Simulation summary

OsSi2 [Cmce] was studied in DD-r2SCANH with spin-orbit coupling, where its offset of the lowest direct gap above the band gap computed with DD-r²SCANH equals 0.12 eV.
Ga2SiTe [I-42d] was studied in r2SCAN+rVV10 (remark: no self-trapped carrier was found), where its self-trapping energy of the hole polaron equals 0.00 eV.
Within DFT (r2SCAN), HoVO4 [I41/a] is found to have an electronic contribution to the dielectric constant of 4.66, a wavenumber of the lowest optical phonon at the Γ point of 117 cm⁻¹ and a highest phonon frequency at Γ with the non-analytical term correction of 920 cm⁻¹.
α-Cu3V2O8 was studied in r2SCAN+U, where its modulus of rigidity equals 34 GPa and its modulus of elasticity equals 86 GPa.